The (11-20) surface of BaRuPtO6 [P312] (5.3 Å film) was studied in GGA-PBEsol, where its ionization energy equals 5.72 eV. Within r²SCAN+SOC, the (001) surface of LiLuF4 [I41/a] (10.5 Å film) is found to have an ionization energy of 8.32 eV. Within GGA-PBEsol, the (010) surface of CdZnO2 [Pna21] (6.9 Å film) is found to have an ionization energy of 5.94 eV. Within HSE06+D3, a two-dimensional structure of YFBr<sub>2</sub> [Immm] (3 layers) is found to have an ionization energy of 8.31 eV. Within r²SCAN, the (100) surface of Al5AsSb4 [Imm2] (8.6 Å film) is found to have an ionization energy of 5.22 eV. The (11-20) facet of AuLaAsH [P3m1] (8.7 Å film) was studied in HSE, where its ionization energy equals 4.62 eV. Within LDA, the (100) facet of CdC<sub>4</sub>N<sub>2</sub>H<sub>4</sub>Cl<sub>2</sub> [C2/m] (5.8 Å film) is found to have an ionization energy of 6.24 eV. Within r²SCAN+SOC, the (100) facet of Cd<sub>2</sub>Cu<sub>2</sub>Ba<sub>2</sub>S<sub>5</sub> [C2/m] (19.9 Å film) is found to have an ionization energy of 3.70 eV.